First-principles data

Task: estimate the RPBE//rev-vdW-DF2 result for the CH2C(CH2)O* + O* → CH2C(CH)O* + OH* step on the (10-15) surface of Ru (remark: not checked against measurements).
Answer: reaction energy with each species adsorbed separately 0.41 eV

Q: What does r2SCAN on r2SCAN+rVV10 geometries give for the reaction Si-CH3 + H2 → Si-H + CH4 of one molecule with one Si-CH3 bond in a-SiC:H with 42 at.% H (modeled as Si40C44H60) (single typical site, bond length 1.86 Å, first shell of target Si: 4 C, of leaving C: 3 H and 1 Si, angles to the bond at C: 107°, 113°, 114°) (remark: the same calculation in r2SCAN+rVV10 missed its lab check on reaction energies; the glass is a bond-switching model)?
A: The reaction energy E_rxn (w.r.t. the isolated molecule and bare glass, by-product outgassed, negative if downhill) is -0.42 eV.